| compound | space group | case | functional | remark | specific surface energy [J m⁻²] |
|---|---|---|---|---|---|
| Mg2Rh3In | P4/mmm | (101) surface, 11.9 Å film | HSE | doubtful: it includes the strain energy of another functional's geometry | 1.8 |
| Y₅RhPd₄(101) surface | P4/mmm, #123 | 6.8 Å thick | r2SCAN+rVV10 | - | 1.6 |
| In₂Al₂PAs₃(112̄0) surface | P3m1, #156 | 4.1 Å thick | GGA-PBEsol | - | 0.5 |
| MgAu₄Zn₂Al(101̄0) surface | R3̄m, #166 | 6.5 Å thick | GGA-PBEsol | - | 1.1 |
| La9Ga4 | I4/m | (110) surface, 8.6 Å film | HSE | doubtful: it includes the strain energy of another functional's geometry | 1.0 |
| Mg₂MnPd₃(101̄0) surface | P3̄m1, #164 | 3.8 Å thick | SevenNet-l3i5 (machine-learned potential) | not the ground state | 1.3 |
| SnAu(110) surface | Pm3̄m, #221 | 9.9 Å thick | MS0 | doubtful: it includes the strain energy of another functional's geometry | 0.4 |
| HgZn₃STe₃(010) surface | Amm2, #38 | 12.7 Å thick | HSE | - | 0.3 |
| Hf6CuAs2 | P-62m | (10-10) surface, 12.7 Å film | GGA-PBEsol | - | 1.9 |
| Sr₈Ca(001) surface | I4/mmm, #139 | 8.8 Å thick | PET-OMat-S (machine-learned potential) | - | 0.3 |
| Ca₂Cu₂Sn(010) surface | C2/c, #15 | 11.2 Å thick | PET-OMAD-S (machine-learned potential) | - | 0.8 |
| W₅Mo(110) surface | C2/m, #12 | 9.0 Å thick | EAM (force field) | - | 3.0 |
| Zr₃Au₂In(101) surface | P4/mmm, #123 | 12.0 Å thick | r2SCAN+SOC | doubtful: it includes the strain energy of another functional's geometry | 1.7 |
| BaCu2P2 | I4/mmm | (101) surface, 11.3 Å film | r2SCAN+SOC | doubtful: it includes the strain energy of another functional's geometry | 0.8 |
| Ir₂In₅(001) surface | C2/c, #15 | 11.4 Å thick | GGA-PBEsol | - | 1.3 |
| Mn₂Zr₂CGe₂(100) surface | I4/mmm, #139 | 7.6 Å thick | HSE | doubtful: it includes the strain energy of another functional's geometry | 1.7 |